Task: estimate the r2SCAN with half a core hole result for an O atom (neighbours In at 2.08 Å (which has 6 O), In at 2.12 Å (5 O), In at 2.22 Å (6 O)) in low-density a-InGaZnO4 model with ρ = 5.53 g·cm⁻³ (pristine, quenched model 5, 1 eV broadening, energies calibrated against the measured ZnO peak) (remark: such values missed their lab check; a learned potential made the glass).
Answer: onset energy of the oxygen K-edge NEXAFS spectrum at the 0.25 Mb level 531.02 eV, centre of gravity of the oxygen K-edge X-ray absorption spectrum over 528–548 eV 538.35 eV, photon energy of the 1st of 3 absorption maxima at the oxygen K edge 532.9 eV, energy of the 2nd of 3 maxima in the oxygen K-edge X-ray absorption spectrum 540.6 eV and O K-edge photoabsorption peak location (no. 3 of 3) 544.2 eV

Task: estimate the LAK with a full core hole on r2SCAN geometries result for the O atom (of those within 4 Å) whose 1s level changes most at an O vacancy (charge +2) in a-In–Ga–Zn–O with cation ratio In:Ga:Zn = 4:1:1 (remark: such values missed their lab check; a learned potential made the glass; some sites include a lasting rearrangement of the glass).
Answer: O K-edge XAS onset energy averaged over the 5 sites coordinated by 3 In (at a cross section of 0.25 Mb, broadened by 1 eV, aligned to the experimental ZnO peak) 530.94 eV, O K-edge XAS onset energy averaged over the 6 sites coordinated by 4 In (at a cross section of 0.25 Mb, broadened by 1 eV, aligned to the experimental ZnO peak) 531.25 eV, mean O K-edge absorption onset over the 4 sites bonded to 1 In, 1 Ga and 1 Zn (cross-section threshold 0.25 Mb, 1 eV broadening, calibrated to the measured ZnO peak) 531.50 eV, 31-site mean of the normalised first moment M1/M0 of the O K-edge XAS (528–548 eV integration window, 1 eV broadening, calibrated against the measured ZnO peak) 538.29 eV, O K-edge absorption centroid (528–548 eV, 1 eV broadening, calibrated to the measured ZnO peak, minimum over 31 sites) 537.84 eV and O K-edge XANES centroid energy (max. of 31 sites, range 528–548 eV, broadening 1 eV, calibrated to the expt. ZnO peak) 538.89 eV

Q: What does LAK with a full core hole on r2SCAN geometries give for an O atom (neighbours In at 2.08 Å (which has 6 O), In at 2.12 Å (6 O), In at 2.19 Å (6 O)) in In-Ga-O in the amorphous phase (In:Ga at. ratio 2:1) (pristine, quenched model 8, 1 eV broadening, energies calibrated against the measured ZnO peak) (remark: such values missed their lab check; a learned potential made the glass)?
A: The onset energy of the oxygen K-edge NEXAFS spectrum at the 0.25 Mb level is 531.18 eV, the centre of gravity of the oxygen K-edge X-ray absorption spectrum over 528–548 eV is 538.39 eV, the photon energy of the 1st of 3 absorption maxima at the oxygen K edge is 532.8 eV, the energy of the 2nd of 3 maxima in the oxygen K-edge X-ray absorption spectrum is 539.1 eV and the O K-edge photoabsorption peak location (no. 3 of 3) is 547.4 eV.

Task: estimate the LAK with a full core hole on r2SCAN geometries result for an O atom (neighbours Zn at 1.85 Å (which has 3 O), Ga at 1.85 Å (4 O), Zn at 2.00 Å (4 O), Zn at 2.40 Å (4 O); 3.93 Å from the defect) at an O vacancy (charge +2; the missing O was bonded to 1 In and 3 Zn; nearest metals Zn at 2.2 Å, In at 2.3 Å, Zn at 2.3 Å, Zn at 2.9 Å and Zn at 3.7 Å) in a-In–Ga–Zn–O with cation ratio In:Ga:Zn = 5:1:6 (1 eV smearing, energy calibration from the experimental ZnO peak position) (remark: such values missed their lab check; a learned potential made the glass; includes a lasting rearrangement of the glass).
Answer: onset energy of the oxygen K-edge NEXAFS spectrum at the 0.25 Mb level 532.18 eV, centre of gravity of the oxygen K-edge X-ray absorption spectrum over 528–548 eV 538.54 eV, photon energy of the 1st of 4 absorption maxima at the oxygen K edge 534.5 eV, energy of the 2nd of 4 maxima in the oxygen K-edge X-ray absorption spectrum 537.9 eV, O K-edge photoabsorption peak location (no. 3 of 4) 542.2 eV and energy of the 4th of 4 peaks in the oxygen K-edge X-ray absorption spectrum 545.0 eV

Q: What does r2SCAN with half a core hole give for an O atom (neighbours Ga at 1.82 Å (which has 4 O), Ga at 1.95 Å (5 O), Zn at 1.98 Å (4 O)) in Ga-Zn-O in the amorphous phase (Ga:Zn at. ratio 2:1) (pristine, quenched model 4, 1 eV broadening, energies calibrated against the measured ZnO peak) (remark: such values missed their lab check; a learned potential made the glass)?
A: The onset energy of the oxygen K-edge NEXAFS spectrum at the 0.25 Mb level is 532.18 eV, the centre of gravity of the oxygen K-edge X-ray absorption spectrum over 528–548 eV is 539.23 eV, the photon energy of the 1st of 3 absorption maxima at the oxygen K edge is 535.1 eV, the energy of the 2nd of 3 maxima in the oxygen K-edge X-ray absorption spectrum is 541.5 eV and the O K-edge photoabsorption peak location (no. 3 of 3) is 544.3 eV.

Q: What does r2SCAN with a full core hole give for an O atom (neighbours In at 2.09 Å (which has 5 O), In at 2.19 Å (5 O), In at 2.25 Å (6 O)) in In-Zn-O in the amorphous phase (In:Zn at. ratio 5:1) (pristine, quenched model 5, 1 eV broadening, energies calibrated against the measured ZnO peak) (remark: such values missed their lab check; a learned potential made the glass)?
A: The onset energy of the oxygen K-edge NEXAFS spectrum at the 0.25 Mb level is 531.01 eV, the centre of gravity of the oxygen K-edge X-ray absorption spectrum over 528–548 eV is 537.80 eV, the photon energy of the 1st of 4 absorption maxima at the oxygen K edge is 532.6 eV, the energy of the 2nd of 4 maxima in the oxygen K-edge X-ray absorption spectrum is 535.1 eV, the O K-edge photoabsorption peak location (no. 3 of 4) is 538.9 eV and the energy of the 4th of 4 peaks in the oxygen K-edge X-ray absorption spectrum is 543.6 eV.

Q: What does r2SCAN with a full core hole give for an O atom (of a hydroxyl; neighbours Zn at 1.94 Å (which has 4 O), In at 2.07 Å (6 O); H at 1.001 Å; 1.0 Å from the defect) at interstitial H (charge +1; as a hydroxyl; nearest metals Zn at 2.4 Å, Zn at 2.5 Å, In at 2.6 Å, In at 2.9 Å and Zn at 2.9 Å) in In-Zn-O in the amorphous phase (In:Zn at. ratio 1:3) (1 eV smearing, energy calibration from the experimental ZnO peak position) (remark: such values missed their lab check; a learned potential made the glass; includes a lasting rearrangement of the glass)?
A: The onset energy of the oxygen K-edge NEXAFS spectrum at the 0.25 Mb level is 533.20 eV, the centre of gravity of the oxygen K-edge X-ray absorption spectrum over 528–548 eV is 539.61 eV, the photon energy of the 1st of 2 absorption maxima at the oxygen K edge is 536.9 eV and the energy of the 2nd of 2 maxima in the oxygen K-edge X-ray absorption spectrum is 538.9 eV.

Task: estimate the r2SCAN with half a core hole result for the mean spectrum of 8 random O atoms in In-Zn-O in the amorphous phase (In:Zn at. ratio 2:1) (pristine, quenched model 7, 1 eV broadening, energies calibrated against the measured ZnO peak) (remark: such values missed their lab check; a learned potential made the glass).
Answer: onset energy of the oxygen K-edge NEXAFS spectrum at the 0.25 Mb level 531.29 eV, centre of gravity of the oxygen K-edge X-ray absorption spectrum over 528–548 eV 538.38 eV, photon energy of the 1st of 2 absorption maxima at the oxygen K edge 533.5 eV and energy of the 2nd of 2 maxima in the oxygen K-edge X-ray absorption spectrum 537.0 eV

Q: What does r2SCAN with half a core hole give for an O atom (neighbours Ga at 1.82 Å (which has 4 O), Ga at 1.86 Å (4 O), Zn at 1.91 Å (3 O); 3.62 Å from the defect) at an O vacancy (charge 0; the missing O was bonded to 2 Ga and 1 Zn; nearest metals Ga at 0.9 Å, Ga at 2.0 Å, Zn at 2.2 Å, Zn at 2.9 Å and Ga at 3.2 Å) in a-In–Ga–Zn–O with cation ratio In:Ga:Zn = 2:3:1 (1 eV smearing, energy calibration from the experimental ZnO peak position) (remark: such values missed their lab check; a learned potential made the glass; includes a lasting rearrangement of the glass)?
A: The onset energy of the oxygen K-edge NEXAFS spectrum at the 0.25 Mb level is 533.08 eV, the centre of gravity of the oxygen K-edge X-ray absorption spectrum over 528–548 eV is 539.18 eV and the O K-edge absorption peak energy (single peak) is 536.2 eV.

Q: What does r2SCAN with a full core hole give for an O atom (neighbours Ga at 1.87 Å (which has 4 O), Zn at 1.97 Å (4 O), In at 2.13 Å (5 O)) in a-In–Ga–Zn–O with cation ratio In:Ga:Zn = 3:1:2 (pristine, quenched model 5, 1 eV broadening, energies calibrated against the measured ZnO peak) (remark: such values missed their lab check; a learned potential made the glass)?
A: The onset energy of the oxygen K-edge NEXAFS spectrum at the 0.25 Mb level is 532.00 eV, the centre of gravity of the oxygen K-edge X-ray absorption spectrum over 528–548 eV is 538.51 eV, the photon energy of the 1st of 3 absorption maxima at the oxygen K edge is 534.4 eV, the energy of the 2nd of 3 maxima in the oxygen K-edge X-ray absorption spectrum is 539.0 eV and the O K-edge photoabsorption peak location (no. 3 of 3) is 546.1 eV.

Q: What does r2SCAN with half a core hole give for an O atom (of a hydroxyl; neighbours Zn at 2.07 Å (which has 5 O), Zn at 2.13 Å (4 O), In at 2.36 Å (6 O); H at 0.968 Å; 0.97 Å from the defect) at interstitial H (charge +1; as a hydroxyl; nearest metals Zn at 2.5 Å, Zn at 2.5 Å, Zn at 2.7 Å, Zn at 2.7 Å and In at 2.8 Å) in In-Zn-O in the amorphous phase (In:Zn at. ratio 1:2) (1 eV smearing, energy calibration from the experimental ZnO peak position) (remark: such values missed their lab check; a learned potential made the glass)?
A: The onset energy of the oxygen K-edge NEXAFS spectrum at the 0.25 Mb level is 533.13 eV, the centre of gravity of the oxygen K-edge X-ray absorption spectrum over 528–548 eV is 539.85 eV, the photon energy of the 1st of 4 absorption maxima at the oxygen K edge is 538.1 eV, the energy of the 2nd of 4 maxima in the oxygen K-edge X-ray absorption spectrum is 539.5 eV, the O K-edge photoabsorption peak location (no. 3 of 4) is 543.9 eV and the energy of the 4th of 4 peaks in the oxygen K-edge X-ray absorption spectrum is 546.1 eV.

Q: What does r2SCAN with half a core hole give for an O atom (neighbours Zn at 1.97 Å (which has 5 O), In at 2.12 Å (5 O), In at 2.14 Å (5 O), Zn at 2.27 Å (5 O)) in a-In–Ga–Zn–O with cation ratio In:Ga:Zn = 5:1:3 (pristine, quenched model 6, 1 eV broadening, energies calibrated against the measured ZnO peak) (remark: such values missed their lab check; a learned potential made the glass)?
A: The onset energy of the oxygen K-edge NEXAFS spectrum at the 0.25 Mb level is 531.06 eV, the centre of gravity of the oxygen K-edge X-ray absorption spectrum over 528–548 eV is 538.60 eV, the photon energy of the 1st of 3 absorption maxima at the oxygen K edge is 533.1 eV, the energy of the 2nd of 3 maxima in the oxygen K-edge X-ray absorption spectrum is 535.7 eV and the O K-edge photoabsorption peak location (no. 3 of 3) is 539.6 eV.

Task: estimate the r2SCAN with a full core hole result for an O atom (neighbours Zn at 1.95 Å (which has 4 O), In at 2.07 Å (5 O), In at 2.14 Å (6 O), In at 2.25 Å (5 O); 2.55 Å from the defect) at an O vacancy (charge 0; the missing O was bonded to 3 In and 1 Zn; nearest metals Zn at 1.6 Å, In at 2.0 Å, In at 2.0 Å, In at 2.9 Å and In at 3.1 Å) in amorphous In-Zn oxide (In:Zn = 1:1) (1 eV broadening, energy scale calibrated to ZnO's measured peak) (remark: such values missed their lab check; a learned potential made the glass).
Answer: onset energy of the oxygen K-edge NEXAFS spectrum at the 0.25 Mb level 531.68 eV, centre of gravity of the oxygen K-edge X-ray absorption spectrum over 528–548 eV 538.74 eV, photon energy of the 1st of 5 absorption maxima at the oxygen K edge 535.0 eV, energy of the 2nd of 5 maxima in the oxygen K-edge X-ray absorption spectrum 537.2 eV, O K-edge photoabsorption peak location (no. 3 of 5) 540.2 eV and energy of the 4th of 5 peaks in the oxygen K-edge X-ray absorption spectrum 542.7 eV

Q: What does LAK with a full core hole on r2SCAN geometries give for an O atom (neighbours Ga at 1.81 Å (which has 4 O), Ga at 1.89 Å (5 O), Ga at 2.02 Å (5 O)) in Ga-Zn-O in the amorphous phase (Ga:Zn at. ratio 5:1) (pristine, quenched model 1, 1 eV broadening, energies calibrated against the measured ZnO peak) (remark: such values missed their lab check; a learned potential made the glass)?
A: The onset energy of the oxygen K-edge NEXAFS spectrum at the 0.25 Mb level is 532.77 eV, the centre of gravity of the oxygen K-edge X-ray absorption spectrum over 528–548 eV is 538.95 eV, the photon energy of the 1st of 2 absorption maxima at the oxygen K edge is 534.6 eV and the energy of the 2nd of 2 maxima in the oxygen K-edge X-ray absorption spectrum is 547.4 eV.

Q: What does LAK with a full core hole on r2SCAN geometries give for an O atom (neighbours Zn at 2.10 Å (which has 4 O), In at 2.10 Å (5 O), In at 2.18 Å (5 O), In at 2.24 Å (6 O)) in a-In–Ga–Zn–O with cation ratio In:Ga:Zn = 3:1:1 (pristine, quenched model 5, 1 eV broadening, energies calibrated against the measured ZnO peak) (remark: such values missed their lab check; a learned potential made the glass)?
A: The onset energy of the oxygen K-edge NEXAFS spectrum at the 0.25 Mb level is 531.14 eV, the centre of gravity of the oxygen K-edge X-ray absorption spectrum over 528–548 eV is 538.62 eV, the photon energy of the 1st of 4 absorption maxima at the oxygen K edge is 533.5 eV, the energy of the 2nd of 4 maxima in the oxygen K-edge X-ray absorption spectrum is 537.8 eV, the O K-edge photoabsorption peak location (no. 3 of 4) is 539.8 eV and the energy of the 4th of 4 peaks in the oxygen K-edge X-ray absorption spectrum is 545.4 eV.

Task: estimate the LAK with a full core hole on r2SCAN geometries result for an O atom (neighbours Ga at 1.75 Å (which has 3 O), In at 2.15 Å (5 O), In at 2.26 Å (7 O); 2.79 Å from the defect) at an O vacancy (charge +2; the missing O was bonded to 2 Ga; nearest metals Ga at 2.2 Å, Ga at 2.7 Å, Ga at 2.9 Å, In at 3.4 Å and In at 3.5 Å) in In-Ga-O in the amorphous phase (In:Ga at. ratio 1:2) (1 eV smearing, energy calibration from the experimental ZnO peak position) (remark: such values missed their lab check; a learned potential made the glass).
Answer: onset energy of the oxygen K-edge NEXAFS spectrum at the 0.25 Mb level 530.42 eV, centre of gravity of the oxygen K-edge X-ray absorption spectrum over 528–548 eV 538.50 eV, photon energy of the 1st of 7 absorption maxima at the oxygen K edge 531.0 eV, energy of the 2nd of 7 maxima in the oxygen K-edge X-ray absorption spectrum 532.2 eV, O K-edge photoabsorption peak location (no. 3 of 7) 534.0 eV and energy of the 4th of 7 peaks in the oxygen K-edge X-ray absorption spectrum 537.3 eV

Q: What does LAK with a full core hole on r2SCAN geometries give for an O atom (neighbours Ga at 1.80 Å (which has 4 O), In at 2.07 Å (6 O), In at 2.10 Å (6 O)) in a-In–Ga–Zn–O with cation ratio In:Ga:Zn = 10:1:1 (pristine, quenched model 6, 1 eV broadening, energies calibrated against the measured ZnO peak) (remark: such values missed their lab check; a learned potential made the glass)?
A: The onset energy of the oxygen K-edge NEXAFS spectrum at the 0.25 Mb level is 532.50 eV, the centre of gravity of the oxygen K-edge X-ray absorption spectrum over 528–548 eV is 538.41 eV, the photon energy of the 1st of 4 absorption maxima at the oxygen K edge is 534.4 eV, the energy of the 2nd of 4 maxima in the oxygen K-edge X-ray absorption spectrum is 536.2 eV, the O K-edge photoabsorption peak location (no. 3 of 4) is 540.5 eV and the energy of the 4th of 4 peaks in the oxygen K-edge X-ray absorption spectrum is 545.3 eV.

Task: estimate the r2SCAN with half a core hole result for an O atom (neighbours Zn at 1.96 Å (which has 4 O), Zn at 1.99 Å (3 O), Zn at 2.06 Å (4 O), Zn at 2.10 Å (5 O); 2.49 Å from the defect) at an O vacancy (charge 0; the missing O was bonded to 1 Ga and 2 Zn; nearest metals Zn at 1.6 Å, Zn at 1.6 Å, Ga at 1.6 Å, Zn at 3.2 Å and Zn at 3.4 Å) in Ga-Zn-O in the amorphous phase (Ga:Zn at. ratio 1:5) (1 eV smearing, energy calibration from the experimental ZnO peak position) (remark: such values missed their lab check; a learned potential made the glass).
Answer: onset energy of the oxygen K-edge NEXAFS spectrum at the 0.25 Mb level 530.86 eV, centre of gravity of the oxygen K-edge X-ray absorption spectrum over 528–548 eV 538.78 eV, photon energy of the 1st of 3 absorption maxima at the oxygen K edge 534.6 eV, energy of the 2nd of 3 maxima in the oxygen K-edge X-ray absorption spectrum 540.2 eV and O K-edge photoabsorption peak location (no. 3 of 3) 542.9 eV

Q: What does r2SCAN with a full core hole give for an O atom (neighbours Ga at 1.88 Å (which has 5 O), Ga at 1.89 Å (4 O), Zn at 1.95 Å (5 O), Zn at 2.47 Å (5 O)) in Ga-Zn-O in the amorphous phase (Ga:Zn at. ratio 1:1) (pristine, quenched model 7, 1 eV broadening, energies calibrated against the measured ZnO peak) (remark: such values missed their lab check; a learned potential made the glass)?
A: The onset energy of the oxygen K-edge NEXAFS spectrum at the 0.25 Mb level is 532.26 eV, the centre of gravity of the oxygen K-edge X-ray absorption spectrum over 528–548 eV is 539.07 eV, the photon energy of the 1st of 3 absorption maxima at the oxygen K edge is 533.9 eV, the energy of the 2nd of 3 maxima in the oxygen K-edge X-ray absorption spectrum is 537.3 eV and the O K-edge photoabsorption peak location (no. 3 of 3) is 540.6 eV.

Task: estimate the LAK with a full core hole on r2SCAN geometries result for an O atom (neighbours Ga at 1.93 Å (which has 4 O), Zn at 2.01 Å (4 O), In at 2.18 Å (6 O), In at 2.20 Å (6 O)) in a-In–Ga–Zn–O with cation ratio In:Ga:Zn = 1:3:2 (pristine, quenched model 8, 1 eV broadening, energies calibrated against the measured ZnO peak) (remark: such values missed their lab check; a learned potential made the glass).
Answer: onset energy of the oxygen K-edge NEXAFS spectrum at the 0.25 Mb level 532.32 eV, centre of gravity of the oxygen K-edge X-ray absorption spectrum over 528–548 eV 538.48 eV, photon energy of the 1st of 2 absorption maxima at the oxygen K edge 534.2 eV and energy of the 2nd of 2 maxima in the oxygen K-edge X-ray absorption spectrum 538.5 eV

Q: What does LAK with a full core hole on r2SCAN geometries give for the mean spectrum of 64 random O atoms in amorphous In-Ga-Zn oxide (In:Ga:Zn = 3:2:1) (defect-free, 1 eV broadening, energy scale calibrated to ZnO's measured peak) (remark: such values missed their lab check; a learned potential made the glass)?
A: The onset energy of the oxygen K-edge NEXAFS spectrum at the 0.25 Mb level is 531.80 eV, the centre of gravity of the oxygen K-edge X-ray absorption spectrum over 528–548 eV is 538.48 eV and the O K-edge absorption peak energy (single peak) is 534.0 eV.

Q: What does r2SCAN with a full core hole give for an O atom (of a hydroxyl; neighbours In at 2.17 Å (which has 5 O), In at 2.32 Å (6 O), In at 2.34 Å (6 O); H at 0.974 Å; 0.97 Å from the defect) at interstitial H (charge +1; as a hydroxyl; nearest metals Zn at 2.4 Å, In at 2.4 Å, In at 2.7 Å, In at 2.8 Å and In at 3.0 Å) in a-In–Ga–Zn–O with cation ratio In:Ga:Zn = 4:2:3 (1 eV smearing, energy calibration from the experimental ZnO peak position) (remark: such values missed their lab check; a learned potential made the glass)?
A: The onset energy of the oxygen K-edge NEXAFS spectrum at the 0.25 Mb level is 533.21 eV, the centre of gravity of the oxygen K-edge X-ray absorption spectrum over 528–548 eV is 539.51 eV, the photon energy of the 1st of 4 absorption maxima at the oxygen K edge is 534.7 eV, the energy of the 2nd of 4 maxima in the oxygen K-edge X-ray absorption spectrum is 538.9 eV, the O K-edge photoabsorption peak location (no. 3 of 4) is 541.9 eV and the energy of the 4th of 4 peaks in the oxygen K-edge X-ray absorption spectrum is 546.6 eV.

Task: estimate the r2SCAN with a full core hole result for an O atom (neighbours Ga at 1.89 Å (which has 4 O), Zn at 1.96 Å (4 O), Zn at 2.07 Å (4 O), In at 2.38 Å (3 O); 3.18 Å from the defect) at an O vacancy (charge 0; the missing O was bonded to 2 In and 2 Zn; nearest metals In at 1.6 Å, Zn at 1.8 Å, In at 2.3 Å, Zn at 2.5 Å and Zn at 3.4 Å) in a-In–Ga–Zn–O with cation ratio In:Ga:Zn = 2:1:3 (1 eV smearing, energy calibration from the experimental ZnO peak position) (remark: such values missed their lab check; a learned potential made the glass).
Answer: onset energy of the oxygen K-edge NEXAFS spectrum at the 0.25 Mb level 531.94 eV, centre of gravity of the oxygen K-edge X-ray absorption spectrum over 528–548 eV 538.49 eV, photon energy of the 1st of 3 absorption maxima at the oxygen K edge 535.3 eV, energy of the 2nd of 3 maxima in the oxygen K-edge X-ray absorption spectrum 539.5 eV and O K-edge photoabsorption peak location (no. 3 of 3) 546.6 eV

Q: What does r2SCAN with half a core hole give for the mean spectrum of 8 random O atoms in In-Ga-O in the amorphous phase (In:Ga at. ratio 1:5) (pristine, quenched model 6, 1 eV broadening, energies calibrated against the measured ZnO peak) (remark: such values missed their lab check; a learned potential made the glass)?
A: The onset energy of the oxygen K-edge NEXAFS spectrum at the 0.25 Mb level is 532.72 eV, the centre of gravity of the oxygen K-edge X-ray absorption spectrum over 528–548 eV is 539.14 eV and the O K-edge absorption peak energy (single peak) is 537.5 eV.